Simulation summary

formula  space group  theory  result
Al2Ti2GeO9  C2/c  r2SCAN meta-GGA  electronic dielectric permittivity ε_el (r2SCAN meta-GGA) 4.94
GaAlGeSiAs2  Pmn2_1  r2SCAN meta-GGA  lattice thermal conductivity κ_a at room temperature from r2SCAN BTE calculations 45.02 W/m·K; κ_lat,b (300 K, BTE, r2SCAN) 35.13 W/m·K; c-axis phonon thermal conductivity κ_ph at room temperature (Boltzmann transport equation, r²SCAN meta-GGA) 35.93 W/m·K; r2SCAN BTE mean free path Λ_50 at 50% thermal conductivity accumulation at room temperature 348.1 nm; mean κ_lat at room temperature with no phonon–isotope scattering (r2SCAN phonon BTE) 40.76 W/m·K; proportion of heat-carrying phonon scattering due to four-phonon interactions in an r2SCAN BTE calculation at room temperature 9.2 %
ThCr2Si2-type ScCo2Si2  -  r2SCAN meta-GGA  net magnetization 0.00 μB per atom
Hg2Cd(111) surface  Pnnm  r2SCAN meta-GGA  WF 4.07 eV